{"formula": "β-Ga2O3:Br (C2/m) with [Br] = 1.6×10²¹ cm⁻³ (2.78% of the O sites)", "case": "periodic array of neutral dopants, site beside 3 Ga (1 of them tetrahedral), at the undoped r2SCAN lattice, no spin-orbit coupling", "xc": "r²SCAN", "remark": "the same calculation in HSE06 missed its lab check; forms that distort the whole host were lower", "Burstein–Moss shift ΔE_BM (undoped host, rigid bands, same electron concentration) [eV]": 1.370, "optical mass m_opt of the unperturbed host bands filled to the same electron concentration [m_0]": 0.485, "unscreened Drude plasma frequency of the pure host with equivalent rigid-band electron doping [eV]": 2.12}
{"formula": "gaseous Zn(OiPr)", "case": "name: isopropoxozinc", "xc": "binary-encounter-Bethe (BEB) theory on Hartree-Fock orbitals with an ωB97M-V threshold", "remark": "not checked against measurements", "total electron-impact ionization cross section at 10 eV [Å²]": 0.243, "total electron-impact ionization cross section at 12 eV [Å²]": 0.666, "total electron-impact ionization cross section at 15 eV [Å²]": 1.69, "total electron-impact ionization cross section at 20 eV [Å²]": 4.18, "total electron-impact ionization cross section at 30 eV [Å²]": 7.94, "total electron-impact ionization cross section at 50 eV [Å²]": 11.3}
{"formula": "the aqueous cleavage of the Si-N bond of Si(OH)3-NHSiH3 (a cluster model of silicon nitride) by water (helped by HF)", "case": "3 further explicit waters, etchant at 1 mol/L, associative path", "xc": "PBE0-D3(BJ)/SMD//B3LYP-D4", "remark": "this method missed its lab check", "reactant-complex free energy at 25 °C, referenced to the free reactants [kJ mol⁻¹]": 19.3, "ΔG‡(TS1) vs. separated reactants (Si–O formation, 25 °C) [kJ mol⁻¹]": 51.9, "Gibbs free energy change for forming the intermediate adduct from the separated reactants at 25 °C [kJ mol⁻¹]": 31.9, "G(product complex) − G(separated reactants) at 25 °C [kJ mol⁻¹]": -29.2}
{"formula": "tetragonal As1 Pd3", "sg": "I-4", "case": "structure optimized with r2SCAN", "xc": "r²SCAN + spin-orbit coupling", "ballistic conductance per unit area across the (001) plane [×10¹⁵ S/m²]": 0.388, "ballistic conductance per unit area across the (100) plane [×10¹⁵ S/m²]": 0.240, "ballistic conductance per unit area across the (110) plane [×10¹⁵ S/m²]": 0.244, "ballistic conductance per unit area across the (101) plane [×10¹⁵ S/m²]": 0.369, "ballistic conductance per unit area across the (111) plane [×10¹⁵ S/m²]": 0.354}
{"formula": "dissociative ionization of gaseous Ir(OAc) by electron impact yielding Ir⁺ + OAc + 2 e⁻", "xc": "ωB97M-V//ωB97X-D3(BJ)", "remark": "not checked against measurements; a ground state's spin is unsure", "E_th (thermochemical, 0 K) [eV]": 12.13}
{"formula": "CH3CHCH adsorbed on the (131) surface of C54-phase TiSi2 with mixed Si/Ti termination (lattice parameters a < b < c)", "xc": "rev-vdW-DF2", "shortest adsorbate-to-substrate C–Si bond distance [Å]": 1.87, "shortest adsorbate-to-substrate C–Ti bond distance [Å]": 2.23, "shortest adsorbate-to-substrate H–Ti bond distance [Å]": 2.00, "longest intra-adsorbate C-H bond length [Å]": 1.16, "longest C-C bond length in the adsorbate [Å]": 1.48}
{"formula": "non-crystalline In–Ga–Zn oxide with [In]:[Ga]:[Zn] = 1:1:2", "case": "Ga atom (bonded to 4 O; 3.39 Å from the defect) at an O vacancy (charge 0; the missing O was bonded to 1 In and 2 Ga; nearest metals Ga at 1.5 Å, Ga at 1.6 Å, In at 2.3 Å, Zn at 3.1 Å and Ga at 3.4 Å)", "xc": "LAK on r²SCAN geometries", "remark": "such values missed their lab check; a learned potential made the glass", "⁷¹Ga quadrupolar coupling constant C_Q [MHz]": 18.6}
{"formula": "the reaction MoO2Cl2* → MoO2Cl* + Cl* on Mo(110) precovered with 3.6 C2H5 per nm²", "case": "1.12 nm² cell", "xc": "optB88-vdW//rev-vdW-DF2", "remark": "the same calculation in rev-vdW-DF2 missed its lab check on clean surfaces' barriers; it may split as it lands; no saddle, and the path may rise further", "activation energy along the proposed path, from the adsorbed reactant [eV]": 0.15}
{"formula": "reaction MoH2Cp2(g) + Si2Cl6(g) + 3 H2(g) → MoSi2(s) + 2 CpH(g) + 6 HCl(g)", "xc": "optB88-vdW//rev-vdW-DF2", "remark": "this method missed its lab check, putting depositions too far uphill", "ZPE-uncorrected reaction energy (electronic energies only) [eV]": 3.70, "reaction free energy at 200 °C with each gas at 1 bar [eV]": 1.50, "reaction free energy at 300 °C with each gas at 1 bar [eV]": 1.03, "reaction free energy at 400 °C with each gas at 1 bar [eV]": 0.57}
{"formula": "a stack of MoS2, WS2 and MoS2 (bottom to top) in AbA BcB CbC stacking", "case": "sites lettered from the bottom, anions in capitals, strained to a common lattice", "xc": "r²SCAN+rVV10", "remark": "not checked against measurements", "net electron transfer from layer 1 to the overlying layer 2 [×10¹² cm⁻²]": 0.69, "net electron transfer from layer 2 to the overlying layer 3 [×10¹² cm⁻²]": 0.98}
{"formula": "hydroxylated m-ZrO2(-111) slab carrying 4.5 bridging OH per nm²", "case": "tetrakis(dimethylamido)hafnium adsorbed on a full inhibitor layer of trimethoxy(propyl)silane (bound by Si(nPr)(OMe)3 + H* → SiC5H13O2* + CH4O; 2.3 per nm²), surface cell area 1.33 nm², p = 10 Pa", "xc": "transition-state theory on rev-vdW-DF2//r²SCAN+rVV10", "remark": "not checked against measurements; with estimated vibrations", "log10 θ_mol,eq (fractional, non-reactive) at 250 °C": -11.0}
{"formula": "B3-type GaN with Sc at 41.7% cation-site occupancy", "case": "zero external stress, random alloy modelled by one Ga28Sc20N48 SQS", "xc": "HSE06 on r²SCAN+rVV10 geometries", "remark": "not checked against measurements", "ΔE_v relative to wurtzite (anion alignment) [eV]": 0.01, "shift of the conduction band minimum from its wurtzite-phase value, referenced to the anions [eV]": 0.34}